Calculations on CrVO4-type InPO₄ (Cmcm, no. 63) with HSE06 hybrid DFT yield a calculated band gap Eg of 4.53 eV. Measurements on it find a band gap of 3.8 eV.
Calculations on Na₂In₃Ge (Cm, no. 8) with r2SCAN meta-GGA yield a calculated band gap Eg of 0.00 eV.